How well do first-principles methods describe Hf (Im-3m)?

Density. Calculations give 13.96 g/cm³ with PBEsol, 13.3 g/cm³ with PBE and 13.38 g/cm³ with r2SCAN. Measurements give 12.61 g/cm³ (bcc, 2273 K).

Lattice constant a. Calculations give 3.538 Å with r2SCAN, 3.54 Å with PBE and 3.489 Å with PBEsol. Measurements give 3.61 Å (β, bcc, above 1743 C).